GeAsSe (#12), 2D sheet, 2 layers / HSE06+D3 / theoretical band-gap energy: 1.29 eV
(001) Pt₇Ag₄ surface (#12), 6.7 Å film / SG4 (remark: doubtful: it includes the strain energy of another functional's geometry) / surface formation energy: 1.89 J/m²
SnGeS₂Se₂ (#8) / PBEsol+D3(BJ) (remark: doubtful: it includes the strain energy of another functional's geometry) / E_form: -0.35 eV/atom
(101̄0) NbCrSi surface (#189), 17.1 Å film / SevenNet-l3i5 (machine-learned potential) / surface formation energy: 2.36 J/m²